{"compound": "Pt2In3Al", "space_group": "Cmmm", "method": "GGA-PBEsol", "DOS within ~0.4 eV of EF [states/eV per atom]": 0.394}
{"compound": "cubic ReO3", "space_group": "Pm-3m", "system": "N substituting for O, 1 in 24", "method": "GGA-PBEsol", "a [Å]": 3.769, "average bond length at the dopant site (2 nearest neighbors) [Å]": 1.844, "lattice volume change on a per-atom basis [%]": 0.131}